DFT results

Formula	Symmetry	Case	Method	N(E) within ~0.2 eV of EF [states/eV per atom]
MgAg₄Zn₂Ga intermetallic	No. 123	cell parameters taken from MgPd₄Zn₂Ga	r²SCAN	0.220